Calculated properties

* CaBa2S3 (#164), substitutional arsenic impurity at the sulfur site (As(S)) (next to 3 Ba and 3 Ca), 1 out of 12: r²SCAN net spin moment of the cell 0.998 μB, largest spin moment on one atom 0.335 μB
* Ag2BaSiSTe3 (#1), substitutional bismuth impurity at the tellurium site (Bi(Te)) (site 3 of 3), with 5.56% bismuth: PBEsol (remark: doubtful) net spin moment of the cell 0.421 μB, largest spin moment on one atom 0.067 μB
* Nb2LuLaO8 (#3), substitutional chlorine impurity at the oxygen site (Cl(O)) (site 1 of 4), 1 out of 16: r²SCAN net spin moment of the cell 1 μB, largest spin moment on one atom 0.414 μB
* Nb3ZrO6 (#148), substitutional vanadium impurity at the zirconium site, 1 out of 4: MS0 (remark: doubtful: the moment doesn't fit the electron count, so bands are partly filled on this k-mesh) net spin moment of the cell 1.222 μB, largest spin moment on one atom 1.788 μB
* 2H-CuScO2 (#194), substitutional rhenium impurity at the scandium site (Re(Sc)), with 12.5% rhenium: PBEsol net spin moment of the cell 2 μB, largest spin moment on one atom 1.530 μB
* PdLiKCl6 (#149), neutral interstitial chlorine (Cl(i)), 27-site supercell: r²SCAN net spin moment of the cell 1 μB, largest spin moment on one atom 0.255 μB
* AlLiO2 (#141), substitutional mercury impurity at the aluminum site (Hg(Al)), 1 out of 10: WC net spin moment of the cell 1 μB, largest spin moment on one atom 0.231 μB
* NiO (#166), substitutional lead impurity at the nickel site (Pb(Ni)), 1 out of 14: SOGGA net spin moment of the cell 2.001 μB, largest spin moment on one atom 1.292 μB
* Ga4TeSeS2, substitutional arsenic impurity at the selenium site (As(Se)) in a sheet, 1 out of 4: AM05 net spin moment of the cell 1 μB, largest spin moment on one atom 0.400 μB
* HgPbK2Cl6 (#146), substitutional strontium impurity at the potassium site (Sr(K)) (site 2 of 2), 1 out of 6: optB88-vdW net spin moment of the cell 0.989 μB, largest spin moment on one atom 0.369 μB
* AlCa2GeAs (#2), substitutional lead impurity at the arsenic site (Pb(As)), 1 out of 6: r2SCAN+rVV10 net spin moment of the cell 1 μB, largest spin moment on one atom 0.221 μB
* Al3In3P2As4 (#156), substitutional germanium impurity at the phosphorus site (Ge(P)) (next to 4 Al), 1 out of 6: r²SCAN (remark: doubtful: the moment doesn't fit the electron count, so bands are partly filled on this k-mesh) net spin moment of the cell 0.556 μB, largest spin moment on one atom 0.091 μB